First-principles data

Compound; System; Functional; Remark; Result
ZrO2(-111) (monoclinic, hydroxylated, bridging OH at 4.5 nm⁻²); "C atom (in C12H10Co2O6; bonded to O and Co; one of 5 alike) of reacted dicobalt hexacarbonyl tert-butylacetylene (rearranged), surface coverage 0.75 nm⁻²"; r2SCAN ΔSCF on r2SCAN+rVV10 geometries; "not checked against measurements; other products may be lower; less sure, as electrons probably drifted into a level that the hole pulls down"; "core-level C 1s binding-energy shift (relative to C bonded to O and Co in gaseous CCTBA, a mean over 6 such atoms) -0.91 eV; final-state (screening) part of the C 1s shift (relative to C bonded to O and Co in gaseous CCTBA, a mean over 6 such atoms) -1.24 eV"
α-cristobalite SiO2(101) slab with single (Q3) silanols at a coverage of 4.9 nm⁻²; "C atom (in C10H16, which has no bond to the surface; bonded to 3 H and C; one of 5 alike) of reacted Sr(C5Me5)2 (split into C10H15Sr (on O) and C10H16 (with H from the slab, with no bond to the surface)), surface coverage 0.61 nm⁻²"; PBEsol ΔSCF on r2SCAN+rVV10 geometries; "not checked against measurements; other products may be lower"; core-level C 1s binding-energy shift (relative to C bonded to 3 H and C in gaseous Sr(C5Me5)2) 0.11 eV